Crystal	System	Method	Remark	Result
amorphous SiO₂ film surface with an areal OH density of 4.1/nm²	reaction [C4H10O2Si]H* + Ru(EtCp)2 → [C4H10O2Si]Ru(EtCp)* + EtCpH (Ru(EtCp)2 = bis(ethylcyclopentadienyl)ruthenium) at a full inhibitor layer of butyltrihydroxysilane (bound by Si(nBu)(OH)3 + H* → SiC4H11O2* + H2O; 2.8 per nm²), less one molecule per cell,, supercell area of 1.45 nm²	HSE06-D3(BJ)//r2SCAN+rVV10	not checked against measurements; one patch of a glass that a learned potential made; the slab has a lower form	reaction energy (from the separated reactants to the adsorbed products) 0.33 eV
bare Mo(110) surface	reaction MoCp2H2 → C10H11Mo* + H* (by C-H scission; MoCp2H2 = bis(cyclopentadienyl)dihydridomolybdenum), supercell area of 1.12 nm²	RPBE//r2SCAN+rVV10	not checked against measurements	reaction energy (from the separated reactants to the adsorbed products) -1.27 eV
bare Ru(0001) surface	reaction MoO2Cl2 → MoOCl2* + O* at a full inhibitor layer of 3-hexyne (bound by hexyne → C6H9* + ½ H2; 3.2 per nm²), less one molecule per cell,, supercell area of 1.57 nm²	rev-vdW-DF2//r2SCAN+rVV10	not checked against measurements	reaction energy (from the separated reactants to the adsorbed products) -1.01 eV
surface decomposition of Al(CH₃)₂BrCl* to Al(CH₃)₂Cl* + Br* on the Al termination of Al₃Ta(110)	-	RPBE//rev-vdW-DF2	this method puts whole depositions too far uphill	reaction energy (each species adsorbed separately) -0.09 eV
surface reaction RhCl(PF₃)₂* + Zn* ⟶ Rh(PF₃)₂* + ZnCl* on the Rh(111) slab	-	optB88-vdW//rev-vdW-DF2	this method puts whole depositions too far uphill	reaction energy (each species adsorbed separately) 0.13 eV
bare W(110) surface	reaction Mo(MeCp)(CO)2(NO) → O* + C8H7MoNO2* (Mo(MeCp)(CO)2(NO) = dicarbonyl(methylcyclopentadienyl)(nitrosyl)molybdenum) at a full inhibitor layer of butanethiol (bound by BuSH → C4H9* + S* + ½ H2; 2.7 per nm²), less one molecule per cell,, supercell area of 1.48 nm²	r2SCAN+rVV10	not checked against measurements; other bonds change too	reaction energy (from the separated reactants to the adsorbed products) -9.15 eV
Ti(NH₂)Cl₃*-to-Ti(HCl)(NH)Cl₂* step over the N/Ti-terminated TiN(100) facet	-	RPBE//rev-vdW-DF2	this method puts whole depositions too far uphill	reaction energy (each species adsorbed separately) 2.34 eV
amorphous Al₂O₃ film surface with an areal OH density of 7.2/nm²	reaction O-H* + AlMe2(OiPr) → O-AlMe2* + iPrOH (AlMe2(OiPr) = isopropoxodimethylaluminium) at a full inhibitor layer of aniline (bound by aniline + OH* → C6H6N* + H2O; 4.5 per nm²), less one molecule per cell,, supercell area of 1.11 nm²	ωB97M-V//r2SCAN+rVV10	not checked against measurements; one patch of a glass that a learned potential made; the slab has a lower form	reaction energy (from the separated reactants to the adsorbed products) -1.08 eV; reaction energy (from the separated reactants to the separated products) 0.03 eV
bare Cu(111)	reaction MoCl5 → MoCl4* + Cl* at a full inhibitor layer of ethanol (bound by EtOH → C2H5O* + ½ H2; 4.7 per nm²), 1.48 nm² cell	optB88-vdW//r2SCAN+rVV10	not checked against measurements; the inhibitors move aside, over an unknown barrier	reaction energy (from the separated reactants to the adsorbed products) -1.84 eV
Ti(0001) with 5.1 Cl/nm² on the terrace	etch step *TiCl3 + *Cl → TiCl4(g) (the Ti is an adatom, and takes Cl from the terrace), cell area 1.19 nm²	rev-vdW-DF2//r2SCAN+rVV10	not checked against measurements; its electronic state is in doubt; r2SCAN+rVV10's magnetism here may be an artefact	reaction energy (to the separated products) 5.36 eV; reaction energy (to the adsorbed products, before desorption) 0.28 eV; desorption energy of the gaseous product 5.08 eV
splitting of surface-bound CH₃N into surface-bound CH₂N and one hydrogen adatom on the (001) face of beta-Mo₂N terminated by molybdenum and nitrogen	-	r2SCAN+rVV10//rev-vdW-DF2	not checked against measurements	reaction energy (each species adsorbed separately) -0.25 eV
amorphous InGaZnO4 with 6.9 OH per nm²	reaction [C6H6N]* + HfCl4 → Cl* + [C6H6N]HfCl3 at a full inhibitor layer of aniline (bound by aniline + OH* → C6H6N* + H2O; 4.3 per nm²), less one molecule per cell,, 1.16 nm² cell	HSE06-D3(BJ)//r2SCAN+rVV10	not checked against measurements; one patch of a glass that a learned potential made; the separated products may be too high; the slab has a lower form	reaction energy (from the separated reactants to the separated products) 0.50 eV